Computed values

formula & space group & functional & remark & bulk over shear modulus & longitudinal sound speed [km/s] & transverse sound speed [km/s] & mean sound speed [km/s] & Debye temperature [K] & minimum lattice thermal conductivity [W/(m K)] \\
\hline
La2Rh3Sb2 & I2_13, no. 199 & r²SCAN & metallic, and in good metals electrons carry most of the heat & 2.47 & 3.74 & 1.92 & 2.15 & 223 & 0.51 \\
Ba2LaF6 & Immm, no. 71 & r²SCAN & - & 2.40 & 4.52 & 2.34 & 2.62 & 293 & 0.73 \\
ScTaRu2 & Fm-3m, no. 225 & r²SCAN & metallic, and in good metals electrons carry most of the heat & 1.97 & 5.73 & 3.15 & 3.51 & 417 & 1.1 \\
MnBO3 & P-1, no. 2 & r2SCAN+U & - & 2.04 & 8.10 & 4.41 & 4.92 & 701 & 2.2 \\